Simulation summary

bare MgO(100), one impact of a neutral 50 eV Ar atom, incident along the normal, on a line that passes 0.62 Å from O at the top and 1.48 Å from Mg at the top, slab at 0 K / r²SCAN molecular dynamics (remark: one trajectory, not a mean) / maximum depth d_max of Ar below the topmost host atom (negative above it) 1.23 angstrom / minimum projectile–Mg separation during the impact 1.66 angstrom / minimum projectile–O separation during the impact 1.45 angstrom / largest kinetic energy acquired by a recoiling Mg atom of the target 6.51 eV / largest kinetic energy acquired by a recoiling O atom of the target 13.00 eV